Calculated properties

We ran r²SCAN on a nearest-neighbor N_Si–Ga_Si pair in diamond cubic Si [Fd-3m, #227] (charge 0, C3v symmetry, local vibrational mode: the only one, 2-fold degenerate) and found that its harmonic wavenumber is 611 cm-1, its harmonic wavenumber (64-site cell, one k-point) is 610 cm-1 and its harmonic wavenumber (¹⁵N in place of ¹⁴N at the defect's N) is 595 cm-1.
We ran r2SCAN+rVV10 on the band of the bend of OH bonded to Hf and Si (one mode per cell) at the reacting site after the step O-HfCl3* + H2O → O-HfCl2(OH)* + HCl (earlier: HfCl4 binds at O-H and loses Cl as HCl) on OH-terminated α-cristobalite SiO2(101) with 4.9 single Si-OH groups per nm² (1.6 nm² supercell) (remark: such values missed their lab check in r2SCAN+rVV10; the product may have lower forms) and found that its harmonic wavenumber is 1050 cm-1.